La-Co-Al compound LaCo2Al (#166), at the lattice parameters of LaPd2Al by mBEEF => density of states within about 0.2 eV of the Fermi energy 0.681 states/eV per atom, ⟨vF⟩ 3.482 10⁵ m/s, DOS spin polarization near EF -7.50 %, highest spin magnetic moment among all atomic sites 1.610 μ_B
Ca-Y-Cu compound CaYCu4 (#216) by HSE06 hybrid DFT => formation energy per atom -0.08 eV atom⁻¹
GeSi8C (R3m) by PET-OMat-S (machine-learned potential) => bulk modulus K 90 GPa
magnesium zinc mercury chloride MgZnHgCl6 (#8) by LDA+U => bulk modulus K 25 GPa
stannite Cu2ZnGeS4 (I-42m) by HSE06 hybrid DFT => V/N 18.9 Å³/atom
Mo4GaGeC2 (P-6m2) by PET-OMat-S (machine-learned potential) => bulk modulus K 194 GPa
SiBiS3 (#162) by rVV10 => lowest ω_opt(Γ) (< 0 if imaginary) 23.79 cm^-1
W-Co compound WCo2 (#71) by PET-OMat-S (machine-learned potential) => lowest ω_opt(Γ) (< 0 if imaginary) 134.5 cm^-1
rubidium lithium gallium fluoride Rb2LiGaF6 (#225) by r2SCAN meta-GGA => low-frequency dielectric constant 9.0
barium strontium bismuth oxide Ba2Sr2Bi2O (#139) by HSE12+SOC => average electron effective mass 0.22 m_0
Ti4STe7 (#156) by rVV10 => Hill shear modulus 14.88 GPa, Hill Young's modulus EH 39.15 GPa, C11 83.51 GPa, C12 29.65 GPa, C13 18.13 GPa, C33 42.32 GPa
Zn4S3Te (#160) by DFT-LDA (remark: doubtful: the gap is so narrow that the bands may be crossed or inverted) => calculated band-gap energy 0.04 eV